GGA-PBE run on trigonal NbSi3C4 (P3m1, trigonal) finished: enthalpy of formation = -0.10 eV per atom
PBE+D3 run on In2SeS (P-6m2) finished: enthalpy of formation = -0.59 eV per atom
MACE-MPA-0+D3(BJ) (machine-learned potential) run on triclinic HfZr3O8 (P1, triclinic) finished: enthalpy of formation = -3.64 eV per atom
SCAN run on In5Al2SbAs6 (Imm2) (remark: doubtful: it includes the strain energy of another functional's geometry) finished: enthalpy of formation = -0.35 eV per atom
GGA-PBEsol run on B1 aluminum arsenide finished: enthalpy of formation = -0.23 eV per atom [expt.: AlAs (F-43m): formation enthalpy = -116.32 kJ/mol, or -0.60279 eV/atom (298.15 K)]
PET-OMat-S (machine-learned potential) run on tetragonal Mg4As2S (P4/mmm, tetragonal) finished: enthalpy of formation = -0.55 eV per atom
r²SCAN run on tetragonal NaMnVF6 (P42nm, tetragonal) finished: enthalpy of formation = -3.11 eV per atom
GGA-PBEsol run on trigonal Cu2AlGaO4 (P-3m1, trigonal) finished: enthalpy of formation = -1.77 eV per atom
GGA-PBEsol run on tetragonal PdSi2 (I4/mcm, tetragonal) finished: enthalpy of formation = -0.22 eV per atom
optB88-vdW run on tetragonal YSc2In3N6 (I4mm, tetragonal) (remark: doubtful: it includes the strain energy of another functional's geometry) finished: enthalpy of formation = -0.93 eV per atom
GGA-PBE run on tetragonal TaNb2Ru9 (P4/mmm, tetragonal) finished: enthalpy of formation = -0.16 eV per atom
r²SCAN run on rhombohedral Ge2SSe (R-3m, rhombohedral) (remark: doubtful: it includes the strain energy of another functional's geometry) finished: enthalpy of formation = -0.15 eV per atom
WC run on trigonal CaAl2Si2 (P-3m1, trigonal) finished: enthalpy of formation = -0.32 eV per atom
GGA-PBEsol run on La4CuInO8 (C2/m) finished: enthalpy of formation = -2.68 eV per atom
r²SCAN+rVV10 run on monoclinic SnWS4 (P2/m, monoclinic) (remark: doubtful: it includes the strain energy of another functional's geometry) finished: enthalpy of formation = -0.54 eV per atom
optB88-vdW run on NbTa2ReSe8 (P3m1) finished: enthalpy of formation = -0.66 eV per atom
PET-OMAD-S (machine-learned potential) run on trigonal InBiS2 (P3m1, trigonal) finished: enthalpy of formation = -0.12 eV per atom
LAK run on rhombohedral Ta3Nb3Pb2 (R32, rhombohedral) (remark: doubtful: it includes the strain energy of another functional's geometry) finished: enthalpy of formation = 0.27 eV per atom
r²SCAN run on tetragonal Cd2InAsO2 (I4/mmm, tetragonal) (remark: doubtful: it includes the strain energy of another functional's geometry) finished: enthalpy of formation = -0.73 eV per atom
LDA run on tetragonal HfSiGe2 (P-4m2, tetragonal) finished: enthalpy of formation = 0.41 eV per atom
PBE+U run on orthorhombic GdFe4Ga2 (Pnnm, orthorhombic) finished: enthalpy of formation = -0.20 eV per atom
LDA run on rock-salt lead sulfide, initial structure: rock salt finished: enthalpy of formation = -0.62 eV per atom [expt.: formation enthalpy = -0.5203 eV/atom (298 K)]
SevenNet-0 (machine-learned potential) run on tetragonal KScHf2O6 (I-42m, tetragonal) finished: enthalpy of formation = -3.18 eV per atom
PET-OMat-S (machine-learned potential) run on orthorhombic AlB2P3 (Amm2, orthorhombic) (remark: doubtful: it includes the strain energy of another functional's geometry) finished: enthalpy of formation = 0.30 eV per atom
r²SCAN run on monoclinic TaNb5Mo6Al4 (C2, monoclinic) finished: enthalpy of formation = -0.26 eV per atom
SevenNet-0 (machine-learned potential) run on GeHfO3 (Pm-3m) finished: enthalpy of formation = -2.17 eV per atom
rev-vdW-DF2 run on trigonal PtSiCSn (P3m1, trigonal) (remark: doubtful: it includes the strain energy of another functional's geometry) finished: enthalpy of formation = 0.15 eV per atom
GGA-PBEsol run on trigonal Cu3Mn3PSb2 (P3m1, trigonal) finished: enthalpy of formation = 0.17 eV per atom
GGA-PBEsol run on rhombohedral Lu2GaAlO6 (R3, rhombohedral) finished: enthalpy of formation = -2.93 eV per atom
SCAN run on rhombohedral indium oxide (remark: doubtful: it includes the strain energy of another functional's geometry) finished: enthalpy of formation = -1.85 eV per atom [expt.: formation enthalpy = -925.92 kJ/mol (α, 298 K)]
SevenNet-l3i5 (machine-learned potential) run on CuSbSeTe (P3m1) finished: enthalpy of formation = -0.08 eV per atom
GGA-PBE run on trigonal LuScMn2O6 (P-3m1, trigonal) (remark: doubtful: it includes the strain energy of another functional's geometry) finished: enthalpy of formation = -2.65 eV per atom